Ti4O [Pm-3m] / MACE-MPA-0 (machine-learned potential) / volume 14 Å³ per atom
In3SbSe2 [I4/mmm] / DFT (LDA) (remark: doubtful: it includes the strain energy of another functional's geometry) / E_form -0.3 eV per atom
Ir2TaMg [I4/mmm] / RPA@r2SCAN / E_form -0.6 eV per atom
Ti3ZrN4 [I4/mmm] / DFT (LDA) (remark: doubtful: it includes the strain energy of another functional's geometry) / E_form -2.1 eV per atom
MgGaAlSe2STe [P1] / hybrid DFT (HSE06) / mean nearest-neighbour (NN) distance of sulfur for a coordination number of 3 2.355 angstrom
FeVF6 [R-3], -2% (0001) biaxial strain / DFT (r2SCAN) (remark: doubtful: the reference from which the result counts may be unsound) / energy relative to the unstrained structure -26.87 meV/atom
NbTa4VC6 [P-3m1] / PET-OMAD-S (machine-learned potential) / lowest zone-center optical phonon frequency (negative if imaginary) 69.79 cm^-1
NaScSe2 [R3m] / HISS / calculated E_g 2.8 eV
AlNi4Ge3 [Im-3m] / DFT (LDA) / volume 12 Å³ per atom
NaN3 [R-3m] / DFT (r2SCAN) / volume 14 Å³ per atom
BaLaTe2 [R-3m] / vdW-DF-cx / E_form -1.7 eV per atom
GaSb3Se4Te2 [R3m], +0.8% (0001) biaxial strain / rVV10 / electronic density of states near the Fermi level (within about 0.2 eV) 0.118 states/eV per atom / energy relative to the unstrained structure 0.757 meV/atom / avg. in-plane stress (+ = tension) 0.550 GPa
Cu2LuLaO2Se2 [P4mm], +1% (100) biaxial strain / DFT-PBEsol (remark: doubtful) / average high-frequency dielectric constant 8.602 / orientationally averaged refractive index in the long-wavelength limit 2.933
AlGaInP3 [Pmm2] / PET-OMat-S (machine-learned potential) / lowest zone-center optical phonon frequency (negative if imaginary) 56.42 cm^-1 / mean phonon thermal conductivity κ_ph at a temperature of 300 K 26.08 W/m-K / isotropic average of the lattice thermal conductivity tensor at room temperature in the absence of isotopic disorder 26.31 W/m-K
AuPt [Pm-3m] / DFT (r2SCAN) / volume 16 Å³ per atom
SnBi2PbO6 [R3] / B3PW91 / calculated E_g 3.8 eV
Pb4Cd2Se5Te [P-3m1] / DFT-PBEsol / K_0 57 GPa
ZrGaIn2 [I4/mmm] / DFT (LDA) / volume 19 Å³ per atom
Sc2AgAsSe2 [I-4m2] / BEEF-vdW / K_0 45 GPa
VCuAuAgTe4 [P222] / DFT (LDA) (remark: doubtful: it includes the strain energy of another functional's geometry) / E_form -0.1 eV per atom
Cd3Hg2Se5 [R3m], -1% biaxial strain in the (10-10) plane / PET-OMat-S (machine-learned potential) (remark: without LO-TO splitting) / highest Γ-point phonon frequency 181 cm^-1
AlLuO3 [R3c] / DD-RSH-CAM / calculated E_g 8.6 eV
Zn2CaBaSi2 [P-3m1], fixed BaCaZn2Ge2 cell / HSEsol / lowest zone-center optical phonon frequency (negative if imaginary) 85.03 cm^-1
CsF2 [I4/mmm], +1.8% shear strain between [110] and [001] / PET-OMAD-S (machine-learned potential) / lowest zone-center optical phonon frequency (negative if imaginary) 115.4 cm^-1